Calculated properties

| compound | symmetry | functional | result |
|---|---|---|---|
| Al₅In₂As₆Sb | R3m | HSE06 | theoretical minimum vertical band gap 0.388 eV |
| BiGaCdSe | R3m | MS2 | theoretical bandgap 0.00 eV |